Computed values

hexagonal Rb₃OI (P6₃/mmc, no. 194); r2SCAN+rVV10; vibrational contribution to the free energy at 50 K 16 meV/atom; vibrational contribution to the free energy at 100 K 6 meV/atom; vibrational contribution to the free energy at 200 K -29 meV/atom; vibrational contribution to the free energy at 298 K -75 meV/atom; vibrational contribution to the free energy at 600 K -261 meV/atom; vibrational contribution to the free energy at 1000 K -568 meV/atom
marcasite-type osmium diantimonide; DFT-r2SCAN; specific heat capacity at constant volume cV (T = 298 K) 0.164 kJ/(kg K)
hexagonal KZnSb (P6₃/mmc, no. 194); r2SCAN+rVV10; mean on-site interatomic force constant (IFC) for K 27 N/m; mean on-site interatomic force constant (IFC) for Zn 87 N/m; mean on-site interatomic force constant (IFC) for Sb 109 N/m
monoclinic Cu(NH₃)₂Br (C2/c, no. 15), holes; r2SCAN + SOC; Seebeck coefficient at 600 K and a carrier concentration of 1e+18 cm⁻³ 690 μV K⁻¹; Seebeck coefficient at 600 K and a carrier concentration of 1e+19 cm⁻³ 491 μV K⁻¹; Seebeck coefficient at 600 K and a carrier concentration of 1e+20 cm⁻³ 294 μV K⁻¹; Seebeck coefficient at 600 K and a carrier concentration of 1e+21 cm⁻³ 108 μV K⁻¹
K4Ru(NO2)6 (R-3); DFT-r2SCAN; Fröhlich α (electrons) 11.1; dimensionless Fröhlich hole–phonon coupling constant 24.0; effective longitudinal optical phonon frequency 28 meV
Bi2O2Se (C2/c), electrons; r2SCAN + SOC (remark: The undoped crystal's own electrons and holes change the coefficient by 10 μV/K or more up to 10¹⁸ per cm³ at 900 K, and the second set's often at heavier doping and lower temperature too. Those values hang on the gap, and on giving electrons and holes the same relaxation time. r2SCAN usually makes a gap too narrow. HSE06 gives these bands a gap of 1.41 eV); Seebeck coefficient at 900 K and a carrier concentration of 1e+18 cm⁻³ -563 μV K⁻¹; Seebeck coefficient at 900 K and a carrier concentration of 1e+19 cm⁻³ -389 μV K⁻¹; Seebeck coefficient at 900 K and a carrier concentration of 1e+20 cm⁻³ -202 μV K⁻¹; Seebeck coefficient at 900 K and a carrier concentration of 1e+21 cm⁻³ -71 μV K⁻¹
tetragonal Mn₅SiB₂ (I4/mcm, no. 140), Si 2p core level, reference: silicon, in space group 227; DFT-r2SCAN; core-level binding energy referenced to the Fermi level 98.49 eV; core-electron binding energy shift (ΔCEBE) -0.30 eV; initial-state shift -0.14 eV; screening contribution to the core-level shift -0.16 eV
6H-Ba₃Cr₂MoO₉; r2SCAN+U; nearest-neighbour bond length d(Mo–O) 1.93 Å; nearest-neighbour bond length d(Cr–O) 1.95 Å; nearest-neighbour bond length d(Ba–O) 2.76 Å